## GdVO4 [I41/amd], Sc substituting for Gd, 1 in 6
HSE06 hybrid DFT results
calculated widest gap in the density of states around E_F: 4.387 eV
calculated energy gap between occupied and unoccupied states: 4.387 eV
total spin magnetic moment of the cell: 35 μB
largest atomic spin magnetic moment: 6.843 μB

## Ba2MgAg7 [#115], neutral antisite magnesium on the barium sublattice (Mg_{Ba}), supercell of 30 atoms
DFT (PBEsol) results
N(E) within ~0.4 eV of E_F: 0.406 states/eV per atom

## PdTe4 [#2], neutral palladium vacancy (V_{Pd}), supercell of 30 atoms
r2SCAN+D3(BJ) results
N(E) within ~0.4 eV of E_F: 0.492 states/eV per atom

## MgCd5HgTe7 [#1], neutral antisite magnesium on the cadmium sublattice (Mg_{Cd}) (site 2 of 5), supercell of 28 atoms
HSE06 hybrid DFT results
average outward movement of the atoms coordinating the defect site: -0.036 Å
maximum change in position of a host atom: 0.041 Å

## Y2PdIn8 [#123], tin-for-indium substitution (Sn_{In}) (site 1 of 3), 1/24 substitution
r2SCAN meta-GGA results
lattice parameter along the a axis: 4.673 Å
c: 11.99 Å
mean distance between the dopant and its 12 nearest neighbours: 3.281 Å
lattice volume change on a per-atom basis: 0.181 %

## (010)-oriented SrLaAgSTe2 surface [#63], film thickness 7.2 Å
r2SCAN+D3(BJ)-ATM results
ionization energy: 4.3 eV

## rock salt InP
r2SCAN meta-GGA results
lattice parameter along the a axis: 5.496 Å

## Pt7Ag5 [#25], gold-for-platinum substitution (Au_{Pt}) (site 1 of 5), 1/21 substitution
r2SCAN+SOC results
remark: doubtful: it includes the strain energy of another functional's geometry
energy of substitution: -0.1 eV

## (001)-oriented MgSi2O5 surface [#63], film thickness 19.2 Å
HSE12s results
calculated energy gap: 5.6 eV

## (010)-oriented MgCdTe2 surface [#12], film thickness 8.4 Å
DFT (PBEsol) results
ionization energy: 4.8 eV

## Pt12AuSb3 [#123], neutral platinum vacancy (V_{Pt}) (site 1 of 5), supercell of 32 atoms
DFT (PBEsol) results
N(E) within ~0.4 eV of E_F: 0.512 states/eV per atom

## W6PCl17 [#44], neutral interstitial chlorine (Cl_{i}), supercell of 24 atoms
HISS results
calculated energy gap between occupied and unoccupied states: 1.404 eV
total spin magnetic moment of the cell: 1 μB
largest atomic spin magnetic moment: 0.944 μB